Calculated properties

r2SCAN meta-GGA run on niobium molybdenum boride Nb2MoB2 (space group P4/mbm, No. 127) finished: reflectance (450 nm) = 53 %, reflectance (550 nm) = 52 %, reflectance (633 nm) = 53 %, reflectance (650 nm) = 54 %